compound & symmetry & theory & heat of formation [eV/atom] \\
\hline
cesium zinc phosphide (CsZn4P3) & P4/mmm & r²SCAN & -0.41 \\